Computed values

At the r2SCAN level, trigonal SrGe2 shows a D_calc of 5.08 g cm⁻³, an energy relative to competing phases of -46 meV atom⁻¹, a cohesive energy of the solid of 3.76 eV/atom and a N(EF) of 0.09 per eV per atom. According to r2SCAN, at 300 K with vibrations, monoclinic Mn2VO5 (C2/c) has an equilibrium volume at room temperature (r2SCAN + phonons) of 12.28 Å^3/atom. At the the Boltzmann equation for a metal (r2SCAN, scaled by Ziman's formula, with PBEsol's spin-orbit correction) level, tetragonal HfAu (P4/nmm) shows a resistivity due to phonon scattering at 77 K, calculated with Ziman's formula of 3.60 uOhm cm. At the r2SCAN+rVV10 level, monoclinic Nd2HgO4 (C2/m) shows a shear modulus of elasticity of 45 GPa and a Young's modulus of 120 GPa. At the r2SCAN level, the (131) surface of RbAgHfSe3 (Cmcm) shows a surface energy σ of 0.33 J m⁻². At the r2SCAN+rVV10 level, monoclinic Li3Mg2Sn3 (C2/m) shows a calculated Eg of 0.00 eV. At the perturbation theory (r2SCAN) level, triclinic ordered CuIn0.5Ga0.5Te0.5S1.5 (P1) shows an optical dielectric constant (AMSET input) of 9.1. According to PBEsol, a tetragonal CaAg2Ge2(112) slab (I4/mmm) has an electron work function of 4.29 eV. At the r2SCAN level, monoclinic Mn6O11(OH) (Cc) shows a net spin moment of 0.00 μB/atom. According to r2SCAN, cubic TiOS (P213) has a volume per atom of 13.2 Å^3/atom. At the r2SCAN+rVV10, from the optical spectrum level, orthorhombic LaSnBi (Cmcm) shows a plasma frequency ωp of the free electrons of 4.65 eV. At the r2SCAN level, cubic Th2Ir6B (Fm-3m) shows a volume per atom of 16.5 Å^3/atom.